According to scalar-relativistic r2SCAN, an isolated pair of neutral Cr atoms (lowest electronic state found, spin-unrestricted) has a net number of unpaired spins (0.5 Å apart) of 0.00, a net number of unpaired spins (0.6 Å apart) of 0.00, a net number of unpaired spins (0.7 Å apart) of 0.00, a net number of unpaired spins (0.8 Å apart) of 0.00, a net number of unpaired spins (0.9 Å apart) of 0.00 and a net number of unpaired spins (1 Å apart) of 0.00.
At the r2SCAN+rVV10 level, the band of the Si-H stretch of SiH3 bonded to O (the higher in wavenumber of 2 such; one mode per cell) at the reacting site before the step O-H* + O-SiH3* → (O)2SiH2* + H2 (earlier: SiH3(NiPr2) binds at O-H and loses NiPr2 as HNiPr2) on amorphous SiO2 with 4.1 OH per nm² (1.5 nm² cell) (remark: such values missed their lab check in r2SCAN+rVV10; one small patch, and a learned potential made the glass) shows a harmonic wavenumber of 2248 cm-1, an anharmonic wavenumber (Morse estimate) of 2173 cm-1 and a harmonic wavenumber with D in place of H of 1615 cm-1.
At the HSE06 on r2SCAN geometries level, a Ga atom (bonded to 4 O; 3.48 Å from the defect) at interstitial H (charge -1; as H on metal; nearest metals Zn at 1.7 Å, Ga at 1.9 Å, In at 3.0 Å, In at 3.3 Å and Zn at 3.4 Å) in amorphous InGaZnO4 (remark: such values missed their lab check; a learned potential made the glass; usually not the lowest form at this charge) shows a quadrupole coupling C_Q of ⁷¹Ga of -19.4 MHz.
According to HSE06 hybrid DFT, boron-doped wurtzite AlN (16.7% of cation sites) (stress-free, one quasi-random Al40B8N48 cell) has a static permittivity perpendicular to c (at fixed strain) of 8.45 and a static permittivity along c (at fixed strain) of 9.84.
At the rev-vdW-DF2 level, Ru(10-15) with adsorbed cyclo-C(CHC)CH(O)CCHCHCH shows a net Bader charge on the adsorbate of -1.61 e, a work function change on adsorption (one adsorbate per 1.35 nm²) of -0.38 eV and a highest harmonic wavenumber of the adsorbate of 3054 cm-1.
According to PBE0-D3(BJ)//ωB97X-D3(BJ), Br⁻ formation from gaseous Si2Br6 by electron-induced ion-pair dissociation, leaving SiBr3SiBr2⁺ (parent molecule: hexabromodisilane) (remark: not checked against measurements) has a thermochemical threshold energy at 0 K of 7.84 eV.
According to r2SCAN+rVV10, In/Ta co-doped tetragonal HfO2 (P42/nmc) with 3.12% In and 3.12% Ta on the cation sites (stress-free, one quasi-random Hf30InTaO64 cell) (remark: the cell is held, and may deform if free) has an effective polar phonon frequency of 119 cm-1.
According to r2SCAN meta-GGA, hexagonal GaN (P63mc, no. 186) (wurtzite structure, in compression along [2-1-10], other stresses relaxed) (remark: past the first instability in r2SCAN) has a transverse strain (along [0001], at 16% compressive strain) of 2.2 %, a transverse strain (along [0001], at 18% compressive strain) of 2.5 %, a transverse strain (along [0001], at 20% compressive strain) of 2.7 %, a transverse strain (along [0001], at 22% compressive strain) of 3.0 %, a transverse strain (along [0001], at 24% compressive strain) of 3.2 % and a transverse strain (along [0001], at 26% compressive strain) of 3.9 %.